Simulation summary

3C-SiC in F-43m, interstitial Pd, in the lowest form on its migration path / DFT (r2SCAN) (remark: a rival form or path lies close; not checked against measurements) / relaxation volume in charge state 0 18.0 Å3